aqueous half-reaction [WO3F(OH)]²⁻ + H2O + H⁺ + e⁻ ⇌ [WOF(OH)4]²⁻ by ωB97M-V/SMD//B3LYP-D4 with no outer waters (remark: this method missed its lab check; the method's mean absolute error on like measurements is 0.49 V) → standard reduction potential vs. SHE -0.60 V
aqueous half-reaction [TiOF4]²⁻ + H2O + H⁺ + e⁻ ⇌ [TiF4(OH)(H2O)]²⁻ by ωB97M-V/SMD//B3LYP-D4 with no outer waters (remark: this method missed its lab check; the method's mean absolute error on like measurements is 0.49 V) → standard reduction potential vs. SHE -0.62 V
the aqueous half-reaction [TiF2(OH)2(H2O)2] + e⁻ ⇌ [TiF2(OH)2(H2O)2]⁻ by PBE0-D3(BJ)/SMD//B3LYP-D4 with no outer waters and a literature proton hydration energy (remark: the same calculation in ωB97M-V/SMD missed its lab check; the method's mean absolute error on like measurements is 0.38 V) → standard reduction potential vs. SHE -1.06 V
aqueous [Ru(C6H5O7)(H2O)3]⁰/⁻ redox couple, ligand, in any protonation state: citrate by PBE0-D3(BJ)/SMD//B3LYP-D4 with 12 explicit outer waters (remark: the method's mean absolute error on like measurements is 0.19 V; a structure keeps a stray imaginary mode) → standard reduction potential vs. SHE -0.33 V
the aqueous half-reaction [TeO2(OH)4]²⁻ + 2 H⁺ + 2 e⁻ ⇌ [TeO3]²⁻ + 3 H2O by ωB97M-V/C-PCM//B3LYP-D4 with no outer waters (remark: the same calculation in ωB97M-V/SMD missed its lab check) → standard reduction potential vs. SHE 0.83 V
aqueous half-reaction [TiOF2(OH)2]²⁻ + H2O + H⁺ + e⁻ ⇌ [TiF2(OH)3(H2O)]²⁻ by r2SCAN-D4/SMD//B3LYP-D4 with no outer waters (remark: the same calculation in ωB97M-V/SMD missed its lab check; the method's mean absolute error on like measurements is 0.26 V) → standard reduction potential vs. SHE -1.45 V
the aqueous half-reaction [MoO3Cl2(H2O)]²⁻ + H⁺ + e⁻ ⇌ [MoOCl2(OH)3]²⁻ by ωB97M-V/SMD//B3LYP-D4 with 12 explicit outer waters (remark: the method's mean absolute error on like measurements is 0.19 V) → standard reduction potential vs. SHE 0.22 V
2-electron reduction of [PtCl2(OH)2(H2O)2] to [PtCl2(OH)2]²⁻ in water with release of 2 H2O by DLPNO-CCSD(T)/CBS//B3LYP-D4 plus ωB97M-V/SMD solvation with no outer waters and a literature proton hydration energy (remark: the same calculation in ωB97M-V/SMD missed its lab check; the method's mean absolute error on like measurements is 0.29 V) → standard reduction potential vs. SHE 0.69 V
the aqueous half-reaction [GeCl2(OH)2(H2O)] + 2 e⁻ ⇌ [GeCl2(OH)2]²⁻ + H2O by PBE0-D3(BJ)/SMD//B3LYP-D4 with no outer waters and a literature proton hydration energy (remark: the same calculation in ωB97M-V/SMD missed its lab check; the method's mean absolute error on like measurements is 0.38 V) → standard reduction potential vs. SHE -0.47 V
the aqueous half-reaction [VOF2(H2O)3] + e⁻ ⇌ [VF2(OH)2(H2O)2]⁻ by ωB97M-V/SMD//B3LYP-D4 with 12 explicit outer waters (remark: the method's mean absolute error on like measurements is 0.19 V) → standard reduction potential vs. SHE 0.16 V
aqueous half-reaction [VO2F(OH)]⁻ + H2O + H⁺ + e⁻ → [VOF(OH)2(H2O)]⁻ by PBE0-D3(BJ)/SMD//B3LYP-D4 with 12 explicit outer waters (remark: the method's mean absolute error on like measurements is 0.19 V) → standard reduction potential vs. SHE 0.57 V
aqueous half-reaction [VO2F(OH)]⁻ + H2O + e⁻ ⇌ [VOF(OH)3]²⁻ by ωB97M-V/SMD//B3LYP-D4 with no outer waters and a literature proton hydration energy (remark: this method missed its lab check; the method's mean absolute error on like measurements is 0.49 V) → standard reduction potential vs. SHE -0.22 V
aqueous reduction reaction [Ni(NH3)6]³⁺ + e⁻ ⟶ [Ni(NH3)6]²⁺ by ωB97M-V/SMD//B3LYP-D4 with 12 explicit outer waters (remark: the method's mean absolute error on like measurements is 0.19 V) → standard reduction potential vs. SHE 1.55 V
aqueous half-reaction [CuF4(H2O)2]⁻ + e⁻ ⇌ [CuF4]²⁻ + 2 H2O by ωB97M-V/SMD//B3LYP-D4 with no outer waters and a literature proton hydration energy (remark: this method missed its lab check; the method's mean absolute error on like measurements is 0.49 V) → standard reduction potential vs. SHE 2.33 V
the aqueous half-reaction [Ce(C2H6O7P2)(H2O)7]²⁺ + e⁻ ⇌ [Ce(C2H6O7P2)(H2O)6]⁺ + H2O, ligand, in any protonation state: 1-hydroxyethane-1,1-diphosphonate by ωB97M-V/SMD//B3LYP-D4 with no outer waters and a literature proton hydration energy (remark: this method missed its lab check; the method's mean absolute error on like measurements is 0.49 V) → standard reduction potential vs. SHE 2.16 V
aqueous half-reaction [GeF2(OH)4]²⁻ + 2 H⁺ + 2 e⁻ → [GeOF2]²⁻ + 3 H2O by r2SCAN-D4/SMD//B3LYP-D4 with no outer waters (remark: the same calculation in ωB97M-V/SMD missed its lab check; the method's mean absolute error on like measurements is 0.26 V) → standard reduction potential vs. SHE -0.55 V